With r2SCAN, we obtain for Re solute in tantalum hemicarbide (Ta2C) [No. 164] (element-rich limits at μ_i = μ_i(pure element) or where a vacancy formation energy reaches zero, other compounds neglected) (remark: not checked against measurements) a Ta-rich equilibrium activation enthalpy of interstitial diffusion, with its most stable site as the zero of energy of 8.80 eV and a C-rich equilibrium activation enthalpy of interstitial diffusion, with its most stable site as the zero of energy of 9.89 eV.
With RPBE on r2SCAN geometries, we obtain for Na solute in dinickel silicide (Ni2Si) [No. 62] (element-rich limits at μ_i = μ_i(pure element) or where a vacancy formation energy reaches zero, other compounds neglected) (remark: not checked against measurements; the whole cell distorts, so it may depend on the cell's size; this route is in doubt) a Ni-rich equilibrium activation enthalpy of interstitial diffusion, with its most stable site as the zero of energy of 4.82 eV and a Si-rich equilibrium activation enthalpy of interstitial diffusion, with its most stable site as the zero of energy of 4.36 eV.
Calculations on dissolved In in TaN [P-6m2] (rich limits set by the pure elements or spontaneous vacancies, ignoring other compounds) with optB86b-vdW on r2SCAN geometries (remark: not checked against measurements) yield a Ta-rich equilibrium activation enthalpy of interstitial diffusion, with its most stable site as the zero of energy of 13.34 eV and a N-rich equilibrium activation enthalpy of interstitial diffusion, with its most stable site as the zero of energy of 16.01 eV.
With r2SCAN, we obtain for dissolved Ag in IrO2 [P42/mnm] (rich limits set by the pure elements or spontaneous vacancies, ignoring other compounds) (remark: not checked against measurements; this route is in doubt) an Ir-rich equilibrium activation enthalpy of interstitial diffusion, with its most stable site as the zero of energy of 2.70 eV and an O-rich equilibrium activation enthalpy of interstitial diffusion, with its most stable site as the zero of energy of 5.56 eV.